First-principles data

At the HSE06 hybrid DFT level, B<sub>Ga</sub> (site 1 of 3) in ordered Sc<sub>0.25</sub>In<sub>0.375</sub>Ga<sub>0.375</sub>N in P3m1 (substituted fraction x = 1/12) (remark: doubtful: the cell isn't fully relaxed) shows a theoretical largest energy gap near the Fermi level of 1.453 eV and a theoretical energy separation between the highest filled and lowest empty states of 1.453 eV. According to HSE06 hybrid DFT, Zr<sub>3</sub>NbAl<sub>2</sub>C<sub>2</sub> in P3m1 has an electronic density of states near the Fermi level (within about 0.4 eV) of 0.283 states/eV per atom. According to r2SCAN meta-GGA, the ilmenite-type ZnGeO<sub>3</sub> (10-11) surface (film thickness 16.5 Å) has an E<sub>vac</sub> − E<sub>VBM</sub> of 7.32 eV. At the BEEF-vdW level, Fr<sub>2</sub>Ni<sub>3</sub>Te<sub>4</sub> in Fmmm (remark: doubtful: it includes the strain energy of another functional's geometry) shows an E<sub>f</sub> of -0.45 eV/atom.